DFT results

Within optB88-vdW//rev-vdW-DF2, (CH3)3CN transfer from adsorbed MoO((CH3)3CN) to the Mo(321) surface (leaving adsorbed MoO) (remark: the same calculation in rev-vdW-DF2 missed its lab check) is found to have an activation barrier relative to the adsorbed reactant of 0.74 eV.
Within rev-vdW-DF2, the band of the antisymmetric C-H stretch of CH3 bonded to N (the lower in wavenumber of 2 such; 4 modes per cell) at the reacting site before the step O-H* + O-Hf(C5H5)(NMe2)2* → (O)2Hf(C5H5)(NMe2)* + HNMe2 (earlier: HfCp(NMe2)3 binds at O-H and loses NMe2 as HNMe2) on a-SiO2 with 4.1 surface OH sites per nm² (cell area 1.5 nm²) (remark: not checked against measurements; one small patch, and a learned potential made the glass) is found to have an IR intensity per cell from the dynamic dipole normal to the surface of 84 km/mol.